We ran r²SCAN ΔSCF on a nearest-neighbor Vac(In)–Mo(In) pair in bixbyite In₂O₃ in Ia-3 (charge 0, on the In site with 6 O at 2.18 Å and the In site with 6 O at 2.13 to 2.23 Å, atom: In with 6 O at 2.09 to 2.62 Å, 3.4 Å from the defect) (remark: such values missed their lab check, which had only other elements) and found that its In 3d core-level shift relative to the same site in the perfect crystal is 0.03 eV, its In 3d BE shift referenced to the mean over In sites in the pristine host is 0.04 eV, its initial-state component of the indium 3d XPS chemical shift, referenced to the same crystallographic site in the defect-free host is 0.07 eV and its final-state term of the In 3d CLS (referenced to the equivalent site in the defect-free bulk) is -0.04 eV.

We ran LAK ΔSCF on r²SCAN geometries on an In atom (with a share of the trapped electrons; neighbours O at 2.09, 2.11, 2.17, 2.29 and 2.49 Å; nearest metal In at 2.72 Å; 2.26 Å from the defect) at an O vacancy holding one H (charge -1; as H on metal; the missing O was bonded to 2 In and 2 Zn; nearest metals In at 1.4 Å, In at 2.3 Å, Zn at 2.4 Å, Zn at 3.1 Å and Zn at 3.1 Å) in a-In–Ga–Zn–O with cation ratio In:Ga:Zn = 2:1:3 (remark: not checked against measurements; a learned potential made the glass; it may ionize in a larger cell; metals trap two of the electrons, and in HSE06 such forms are almost never as stable as charge +1; without the cell's charged background, about 0.2 eV higher per unit of positive charge) and found that its In 3d core-level binding energy shift relative to the In average in the defect-free film is -0.81 eV.

We ran LAK ΔSCF on r²SCAN geometries on the nearest metal to an H on metal at interstitial H (charge -1) in a-In-Zn-O (cation ratio In:Zn = 5:1) (remark: not checked against measurements; a learned potential made the glass; without the cell's charged background, about 0.2 eV higher per unit of positive charge; some sites aren't minima in HSE06; some sites include a lasting rearrangement of the glass; most sites probably have a lower form) and found that its In 3d core-level shift (CLS) averaged over 25 In sites and referenced to the mean In binding energy in the defect-free film is -0.12 eV, its minimum In 3d core-level binding-energy shift over 25 In sites (relative to the In mean in the defect-free film) is -0.87 eV, its In 3d BE shift vs. the defect-free film's In mean (highest of 25 sites occupied by In) is 0.31 eV, its average In 3d BE shift for the 6 sites with 4 O and 1 H nearest neighbors (vs. the In mean in the defect-free film) is -0.16 eV and its average In 3d BE shift for the 18 sites with 5 O and 1 H nearest neighbors (vs. the In mean in the defect-free film) is -0.11 eV.

We ran LAK ΔSCF on r²SCAN geometries on the metal atom (of those within 4 Å) whose 1s level changes most at interstitial H (charge +1) in a-In-Ga-O (cation ratio In:Ga = 2:1) (remark: not checked against measurements; a learned potential made the glass; without the cell's charged background, about 0.2 eV higher per unit of positive charge; some sites include a lasting rearrangement of the glass) and found that its In 3d core-level shift (CLS) averaged over 19 In sites and referenced to the mean In binding energy in the defect-free film is 0.19 eV, its minimum In 3d core-level binding-energy shift over 19 In sites (relative to the In mean in the defect-free film) is -0.24 eV, its In 3d BE shift vs. the defect-free film's In mean (highest of 19 sites occupied by In) is 0.53 eV, its mean In 3d core-level binding-energy shift over the 5 sites bonded to 5 O (relative to the In mean in the defect-free film) is 0.20 eV and its mean In 3d core-level binding-energy shift over the 14 sites bonded to 6 O (relative to the In mean in the defect-free film) is 0.19 eV.

When a metal with a share of the trapped electrons at an O vacancy (charge 0) in amorphous In-Zn oxide (In:Zn = 1:3) is calculated with LAK ΔSCF on r²SCAN geometries (remark: not checked against measurements; a learned potential made the glass; most sites may ionize in a larger cell; some sites include a lasting rearrangement of the glass), the In 3d core-level shift (CLS) averaged over 23 In sites and referenced to the mean In binding energy in the defect-free film is -0.38 eV, the minimum In 3d core-level binding-energy shift over 23 In sites (relative to the In mean in the defect-free film) is -0.88 eV, the In 3d BE shift vs. the defect-free film's In mean (highest of 23 sites occupied by In) is 0.09 eV, the intersite spread in the chemical shift of the In 3d photoelectron binding energy (1σ, restricted to the 23 sites where that atom is In) is 0.25 eV, the mean In 3d core-level binding-energy shift over the 3 sites bonded to 3 O (relative to the In mean in the defect-free film) is -0.52 eV and the mean In 3d core-level binding-energy shift over the 15 sites bonded to 4 O (relative to the In mean in the defect-free film) is -0.36 eV.

We ran r²SCAN ΔSCF on a nearest-neighbor Vac(P)–N(P) pair in cubic InP in F-43m (charge +1, atom: In with 1 N at 2.18 Å and 2 P at 2.53 to 2.54 Å, 2.2 Å from the defect) (remark: such values missed their lab check, which had only other elements; one k-point can split like atoms by about 0.3 eV) and found that its ΔBE(In 3d) vs. defect-free bulk is 0.89 eV, its initial-state component of the indium 3d XPS chemical shift, referenced to the defect-free host is 0.87 eV and its final-state contribution to the In 3d core-level shift relative to the perfect crystal is 0.02 eV.

We ran r²SCAN ΔSCF on an In atom (with a share of the trapped electrons; neighbours O at 2.06, 2.21, 2.25 and 2.29 Å; nearest metal In at 2.87 Å; 1.88 Å from the defect) at an O vacancy (charge 0; the missing O was bonded to 3 In and 1 Zn; nearest metals In at 1.9 Å, In at 2.2 Å, Zn at 2.5 Å, In at 2.6 Å and Ga at 3.2 Å) in a-In–Ga–Zn–O with cation ratio In:Ga:Zn = 4:1:1 (remark: not checked against measurements; a learned potential made the glass) and found that its In 3d core-level binding energy shift relative to the In average in the defect-free film is -0.57 eV.

We ran PBEsol ΔSCF on r²SCAN geometries on a nearest-neighbor Vac(Ga)–In(Ga) pair in wurtzite GaN (charge -3, atom: In with 4 N at 2.03 to 2.16 Å, part of the defect) (remark: such values missed their lab check, which had only other elements) and found that its In 3d core-level shift with respect to In_Ga in the 0 charge state is -1.34 eV.